Simulation summary

crystal & system & method & remark & ¹⁴N quadrupole coupling constant e²qQ/h [MHz] & local spin population from Voronoi analysis [electrons] \\
\hline
beta-silicon nitride & Si-site C paired with a missing Si atom, charge 0, spin 1, about C1 symmetry, nucleus: N with 1 N at 1.37 Å and 2 Si at 1.84 to 1.85 Å, 3.12 Å from the atom with the most spin & r²SCAN on HSE06 geometries & the ground state is unsure & 3.81 & 0.457 \\